Calculated properties

CH4* ⟶ CH3* + H* on a 5.2 nm⁻² CH3-precovered, Si-terminated NiSi2(111) surface, 1.15 nm² cell | harmonic transition-state theory on r2SCAN+rVV10//rev-vdW-DF2 (remark: the same calculation in rev-vdW-DF2 missed its lab check on clean surfaces' barriers) | log10 of the forward rate constant in s⁻¹ (200 °C): -6.2 | log10 of the forward rate constant in s⁻¹ (300 °C): -3.4 | log10 of the forward rate constant in s⁻¹ (400 °C): -1.4 | log10 of the backward rate constant in s⁻¹ (300 °C, per site at unit coverages): -3.6 | log10 of the reaction probability per collision from the gas (300 °C, if the layer doesn't block it): -14.6
InP, Be(In)-Mg(In), charge 0, atom: P with 1 Be at 2.21 Å, 1 P at 2.26 Å and 2 In at 2.62 Å, 2.2 Å from the defect | PBEsol ΔSCF on r2SCAN geometries (remark: such values missed their lab check, which had only other elements; one k-point can split like atoms by about 0.3 eV) | core-level P 2p binding-energy shift (relative to the perfect crystal): 0.39 eV
amorphous GaZnO_x (Ga/Zn = 1/5), Zn atom (bonded to 4 O; to 5 O without the defect; 3.65 Å from the defect) at an O vacancy holding two H (charge 0; as two H on metals; the missing O was bonded to 1 Ga and 3 Zn; nearest metals Ga at 1.8 Å, Zn at 2.0 Å, Zn at 2.7 Å, Zn at 2.8 Å and Zn at 3.1 Å) | LAK on r2SCAN geometries (remark: such values missed their lab check; a learned potential made the glass) | quadrupole coupling C_Q of ⁶⁷Zn: 13.1 MHz
silicon vacancy (V_Si) in the vicinity of the Si(001)-Si2N2O interface, 9.0 Å into the Si from interface 2, at a site bonded to 4 Si | HISS (remark: one site in one model; a nearby site is lower; a lower state of another sort isn't counted; a broken-symmetry spin state; the same calculation in HSE06 missed its lab check) | effective correlation energy U (charge +1): 0.18 eV
CH3CHI adsorbate on Ru(0001) predosed with 1.3 hfac per square nanometre, 1.59 nm² cell, hfac: hexafluoroacetylacetonate | rev-vdW-DF2 | shortest bond from adsorbate C to surface Ru: 2.09 Å | shortest bond from adsorbate I to surface Ru: 2.73 Å | longest C-H bond length within the adsorbate: 1.11 Å | C-C bond length within the adsorbate: 1.51 Å | C-I bond length within the adsorbate: 2.29 Å
Os adatom on single-layer 1T-ZrS2 | transition-state theory on rev-vdW-DF2 (remark: the same calculation in r2SCAN+rVV10 missed its lab check on barriers; the prefactor is assumed, and may be tenfold off) | rate per path of hopping in the easiest direction (25 °C): 4.2 s⁻¹ | rate per path of hopping in the easiest direction (100 °C): 1500 s⁻¹ | rate per path of hopping in the easiest direction (250 °C): 1.3e+06 s⁻¹ | rate per path of hopping in the easiest direction (400 °C): 5.7e+07 s⁻¹
gaseous MoO2Cl2(NMe3), name: dichlorodioxo(trimethylamine)molybdenum | binary-encounter-Bethe (BEB) theory on G0W0 levels//ωB97X-D3(BJ) (remark: not checked against measurements) | peak total electron-impact ionization cross section: 25.3 Å² | electron energy at the peak of the ionization cross section: 78 eV
CHCHCH adsorbed on the Pt(111) surface | rev-vdW-DF2 (remark: this method missed its lab check) | formation energy (against CH4(g) and H2(g)): 2.82 eV
gas-phase ligand exchange PtH(MeCp)(CH3)2 + AlH3 → PtH2(MeCp)(CH3) + AlH2(CH3) | transition-state theory with Eckart tunneling on ωB97M-V//ωB97X-D3(BJ) (remark: not checked against measurements) | log10 of the rate constant in cm³ molecule⁻¹ s⁻¹ (100 °C, high-pressure limit): -18.8 | log10 of the rate constant in cm³ molecule⁻¹ s⁻¹ (200 °C, high-pressure limit): -17.8 | log10 of the rate constant in cm³ molecule⁻¹ s⁻¹ (300 °C, high-pressure limit): -17.2 | log10 of the rate constant in cm³ molecule⁻¹ s⁻¹ (400 °C, high-pressure limit): -16.7
SiHCl3(ads) → SiHCl2(ads) + Cl(ads) on TaSi2(10-12) (Si termination, Ta precoverage 17.7 nm⁻²), 1.53 nm² cell | RPBE//rev-vdW-DF2 (remark: the layer has a lower arrangement that the search missed; the saddle is mainly another motion than the bond's breaking; further bonds break past the saddle) | energy of the transition state relative to the gas-phase reactant: 0.26 eV
second transition state in the aqueous cleavage of the Zr-N bond of Zr(OH)3-NHZr(OH)3 (a cluster model of the oxidised surface of a nitride of Zr) by HF2⁻, 3 further explicit waters, etchant at 1 mol/L, a path on which the metal first binds the new group; at this point: Zr-F forms | ωB97M-V/SMD//B3LYP-D4 | Zr-N Wiberg bond order (bond to the leaving group): 0.45 | intrinsic atomic orbital charge on the central Zr: 1.78 e | Zr-F Wiberg bond order (forming bond): 0.08
titanium silicate model compound Si(OH)3-OTi(OH)3 undergoing neutral Si–O hydrolysis in aqueous medium, 3 further explicit waters, in pure water, associative path | B3LYP-D4/C-PCM (remark: this method missed its lab check; the metal has fewer neighbors than in many solids, so may react far more easily than its film; the metal may hold too few waters; forms with a further bridge, which can be much lower, were left out) | Gibbs energy rise at 25 °C (between the two points that set ωB97M-V's barrier): 74.7 kJ/mol